wurtzite ZnO in P63mc, Cu on Zn's site next to interstitial H, charge +1, spin 1/2, about Cs symmetry, nucleus: Zn with 4 O at 1.96 to 2.02 Å, 3.04 Å from the atom with the most spin, mean of 2 alike by PBEsol on HSE06 geometries (remark: the isotropic part lacks core polarization) → a_iso(⁶⁷Zn) -2.83 MHz, ⁶⁷Zn dipolar hyperfine coupling T (A∥ = a_iso + 2T) -0.56 MHz